Simulation summary

compound, system, theory, remark, on-site force constant of Mg along the softest direction [eV/Å²], Mg self-force constant in the principal direction of intermediate stiffness [eV/Å²], maximum principal value of the onsite force-constant tensor Φii of the magnesium atom [eV/Å²]
monoclinic HfO2, "Mg substitutional on Hf (MgHf), q = +1, spin S = 1/2", r2SCAN meta-GGA, "rough, as a distortion around the defect is nearly unstable", 7.4, 10.9, 14.8